Task: estimate the r2SCAN+rVV10 with HSE06 band edges result for 1L-MoSeTe/1L-MoSi2N4.
Answer: barrier height for electrons going from MoSi2N4 to MoSeTe 0.230 eV